formula & space group & case & functional & remark & result \\
\hline
NbAu$_4$ & I4/mmm, #139 & - & rev-vdW-DF2 & doubtful: it includes the strain energy of another functional's geometry & formation energy -0.1 eV/atom \\
L12 Ag$_3$In & - & bismuth dopant on a silver site ($\mathrm{Bi_{Ag}}$), 1/24 substitution & r2SCAN+rVV10 & doubtful & density of states within about 0.4 eV of the Fermi level 0.282 states/eV per atom \\
CaMg$_2$Bi$_2$ & Fmmm, #69 & - & PBEsol+D3 & - & density of states within about 0.4 eV of the Fermi level 0.153 states/eV per atom \\
Mn$_3$SnC & Pm-3m, #221 & nitrogen dopant on a carbon site ($\mathrm{N_{C}}$), 1/7 substitution & DFT-PBEsol & - & lattice constant a 3.836 Å; mean distance from the doped site to its 6 nearest neighbours 1.897 Å; change in volume per atom -0.333 % \\
InGa$_3$Sc$_2$N$_6$ & R3, #146 & - & DFT-PBEsol & - & volume 13 Å³/atom \\
CaZnAl & C2/m, #12 & neutral oxygen in an interstitial position ($\mathrm{O_{i}}$), supercell size: 36 atoms, reference: pure elements & DFT-r2SCAN & - & formation energy -4.2 eV \\
IrAgCu$_6$ & P4/mmm, #123 & neutral copper-on-silver antisite ($\mathrm{Cu_{Ag}}$), supercell size: 32 atoms, reference: pure elements & DFT-r2SCAN & - & formation energy -0.2 eV \\
Ga$_4$Al$_2$P$_3$As$_3$ & P-4m2, #115 & selenium dopant on a phosphorus site ($\mathrm{Se_{P}}$) (next to 4 Ga), x_Se = 8.33% & AM05 & - & calculated widest gap near the Fermi level 1.123 eV; calculated gap between filled and empty levels 0.000 eV \\
BaIn$_2$O$_4$ & P2$_1$/m, #11 & - & DFT-r2SCAN & - & onset of strong absorption (10 per μm) 3.920 eV; reflectance at 589 nm 11.61 %; refractive index at 589 nm 2.034; extinction coefficient at 589 nm 0.000; refractive index at 193 nm 2.045; extinction coefficient at 193 nm 0.604 \\
MgPtIn(1 0 0) surface & I4mm, #107 & 8.7 Å slab & DFT (LDA) & - & work function 4.1 eV \\
Co$_2$AsTe$_2$ & P6$_3$/mmc, #194 & - & DFT (LDA) & doubtful: it includes the strain energy of another functional's geometry & formation energy -0.2 eV/atom \\
Ru$_2$Co$_7$Cu$_7$ & P3m1, #156 & - & DFT-HSE06 & doubtful: the cell isn't fully relaxed & density of states within about 0.4 eV of the Fermi level 0.389 states/eV per atom; spin polarisation near the Fermi level -18.69 %; largest spin moment on one atom 2.224 μB \\
Co2AlSi & P4/mmm & (110) surface, 15.2 Å film & DFT-HSE06 & - & density of states within about 0.2 eV of the Fermi level 0.245 states/eV per atom \\
ZrCoBC & P4/nmm, #129 & - & PBEsol+DMFT & - & largest lasting moment of a d shell in the paramagnet 0.131 μB; largest instantaneous moment of a d shell 1.413 μB; mass enhancement of the quasiparticles 1.322 \\
ZnHfN$_2$ & I-42d, #122 & sulfur dopant on a nitrogen site ($\mathrm{S_{N}}$), 1/16 substitution & r2SCAN+rVV10 & - & substitution energy 1.3 eV \\
Y$_4$Ir$_2$Pd & R-3m, #166 & - & DFT-PBEsol & - & lowest optical phonon at the zone centre (negative if imaginary) 73.00 cm⁻¹ \\
Ti$_4$MoAl$_3$ & Cm, #8 & - & r2SCAN+SOC & - & density of states within about 0.4 eV of the Fermi level 0.774 states/eV per atom \\
Rb$_2$CdSbH(0 1 0) surface & P2$_1$/m, #11 & 4.7 Å slab & r2SCAN+SOC & doubtful: it includes the strain energy of another functional's geometry & surface energy 0.3 J/m2 \\
V5Se4 & I4/m & Hf substituting for V (12-fold site), 1 in 15 & DFT-r2SCAN & - & density of states within about 0.4 eV of the Fermi level 0.652 states/eV per atom \\
Sr2CaZn9 & C2/m & - & r2SCAN+SOC & doubtful: it includes the strain energy of another functional's geometry & formation energy -0.2 eV/atom \\
TiMoAl$_2$ & Imm2, #44 & - & DFT-r2SCAN & doubtful: the average over energy may be far from the value at the Fermi level itself, and can even change the other way & density of states within about 0.2 eV of the Fermi level 0.658 states/eV per atom \\
Pt$_3$Se$_4$Te$_2$ & - & neutral tellurium monovacancy ($\mathrm{V_{Te}}$) (site 2 of 2) in a sheet, 27-site supercell & DFT-r2SCAN & - & calculated widest gap near the Fermi level 0.226 eV; calculated gap between filled and empty levels 0.226 eV \\
Pt3Bi4Te2 & P31m & Br substituting for Te, 1 in 6 & DFT-HSE06 & - & density of states within about 0.4 eV of the Fermi level 0.357 states/eV per atom \\
Ni$_8$In$_3$AuZn$_4$ & Immm, #71 & - & DFT-PBEsol & - & density of states within about 0.4 eV of the Fermi level 0.469 states/eV per atom \\
Zn$_2$Cd$_2$SSe$_2$Te & Amm2, #38 & - & DFT-PBEsol & - & longitudinal speed of sound in a polycrystal 3.903 km/s; transverse speed of sound in a polycrystal 1.930 km/s; elastic Debye temperature 218.5 K \\
Ti$_5$GaSb$_2$ & I4/mcm, #140 & neutral gallium monovacancy ($\mathrm{V_{Ga}}$), 32-site supercell & DFT-r2SCAN & - & density of states within about 0.4 eV of the Fermi level 0.921 states/eV per atom \\
NbSn3S8 & C2/m & sheet, 1 layer & optB88-vdW & - & density of states within about 0.2 eV of the Fermi level 0.191 states/eV per atom \\
CrRu$_5$(0 1 0) surface & Cm, #8 & 4.0 Å slab & DFT-r2SCAN & - & work function 4.4 eV \\
Nb$_2$MoAlC$_2$ & P3m1, #156 & neutral aluminum monovacancy ($\mathrm{V_{Al}}$) (next to 6 Al, 3 Mo and 3 Nb), supercell size: 48 atoms, reference: pure elements & r2SCAN+SOC & doubtful: it includes the strain energy of another functional's geometry & formation energy 2.2 eV \\
TiCoSi4 & R-3m & (11-20) surface, 5.4 Å film & SCAN+rVV10 & doubtful: it includes the strain energy of another functional's geometry & surface energy 2.1 J/m2 \\
K$_2$SrZn$_2$S$_4$ & C2/m, #12 & neutral potassium monovacancy ($\mathrm{V_{K}}$), supercell size: 27 atoms, reference: pure elements & SevenNet-0 (machine-learned potential) & - & formation energy 2.4 eV \\
Sc$_4$Ge$_2$O(1 0 0) surface & I4/mmm, #139 & 4.1 Å slab & DFT-HSE06 & - & density of states within about 0.2 eV of the Fermi level 1.061 states/eV per atom \\